DFT results

A sheet of CuI [P-3m1] (2 layers) was studied in HSE06+D3, where its electron affinity equals 2.47 eV. As measured, CuI (F-43m) has an electron affinity of 3 eV.